Computed values

[hybrid DFT (HSE06)] Cr2PdTe6 in #162, under 2 GPa: density of states within about 0.2 eV of the Fermi level = 0.278 states/eV per atom, spin polarisation near the Fermi level = 12.99 %, largest spin moment on one atom = 3.097 μB
[DFT (PBEsol)] Mn8Sn in #139: density of states within about 0.2 eV of the Fermi level = 1.144 states/eV per atom
[DFT (PBEsol)] Nb4Ta3Mo2 in #164, under 2 GPa (remark: doubtful): density of states within about 0.2 eV of the Fermi level = 0.968 states/eV per atom
[WC] Y3Ge7 in Cmmm: density of states within about 0.2 eV of the Fermi level = 0.387 states/eV per atom
[MS0] Au2CuSb in #123, lattice fixed to that of Au2CuBi (remark: doubtful): density of states within about 0.2 eV of the Fermi level = 0.301 states/eV per atom
[DFT (r2SCAN)] RuMo5Cu2 in #187: density of states within about 0.2 eV of the Fermi level = 1.018 states/eV per atom
[r²SCAN+SOC] Hf4MnFe3 in #123, under 8 GPa: density of states within about 0.2 eV of the Fermi level = 0.396 states/eV per atom, largest spin moment on one atom = 0.550 μB, largest orbital moment on one atom, in size = 0.013 μB
[DFT (PBEsol)] TiNbCr2N4 in Pmm2, at 4.5 GPa: density of states within about 0.2 eV of the Fermi level = 0.354 states/eV per atom, spin polarisation near the Fermi level = -39.16 %, largest spin moment on one atom = 1.998 μB
[optB88-vdW] MgCd2Zn6 in #12: density of states within about 0.2 eV of the Fermi level = 0.257 states/eV per atom
[DFT (r2SCAN)] WNbV2C3 in #160: density of states within about 0.2 eV of the Fermi level = 0.508 states/eV per atom
[DFT (r2SCAN)] Sn2Cd2SeTe3 in #139: density of states within about 0.2 eV of the Fermi level = 0.199 states/eV per atom
[DFT (PBEsol)] Pt2PdNi3 in P2/m, on the lattice of Co2PdNi3: density of states within about 0.2 eV of the Fermi level = 1.590 states/eV per atom, spin polarisation near the Fermi level = -28.94 %, largest spin moment on one atom = 0.496 μB
[r²SCAN+SOC] BaCaTaNbO6 in #216, uniaxial ε_[001] = +3%, ε⊥ = 0: density of states within about 0.2 eV of the Fermi level = 0.276 states/eV per atom, energy relative to the unstrained cell = 12.22 meV/atom, uniaxial stress, positive in tension = 9.354 GPa
[DFT (r2SCAN)] AlB2-type PuB2 in #191, uniaxial ε_[0001] = +3%, ε⊥ = 0 (remark: not the ground state): density of states within about 0.2 eV of the Fermi level = 1.041 states/eV per atom, mean Fermi velocity = 2.372 10⁵ m/s, spin polarisation near the Fermi level = 52.50 %, largest spin moment on one atom = 4.270 μB, energy relative to the unstrained cell = 10.21 meV/atom, uniaxial stress, positive in tension = 8.806 GPa
[hybrid DFT (HSE06)] Ba2Pt3CuSn4 in P-4m2, at 1.5 GPa: density of states within about 0.2 eV of the Fermi level = 0.411 states/eV per atom
[LAK] Co2VSi2 in #139, lattice fixed to that of Co2ZrSi2: density of states within about 0.2 eV of the Fermi level = 0.426 states/eV per atom, spin polarisation near the Fermi level = -47.69 %, largest spin moment on one atom = 1.829 μB